DFT results

Task: estimate the r2SCAN+U result for monoclinic FePO4 (P21/c).
Answer: magnetic moment 0.0 μB/atom